Computed values

formula; space group; system; method; remark; result
Sc3SnO; P4/mbm; -; SevenNet-l3i5 (machine-learned potential); doubtful; lowest zone-centre optic mode frequency (negative when imaginary) 128.0 1/cm
N3 Ti4; Cmmm; Sn on the Ti site (Sn_Ti) (5-fold site), site fraction 1/16; HSE06; -; density of states N(E) averaged over approximately EF ± 0.4 eV 0.375 states/eV per atom
Au2 Sr1 Zn2; P4/nmm; -; PBEsol; -; computed electronic band gap 0.00 eV
Cs1 S1 Sn1 Te2; P-1; -; r2SCAN+D3(BJ); doubtful: it includes the strain energy of another functional's geometry; E_form -0.72 eV per atom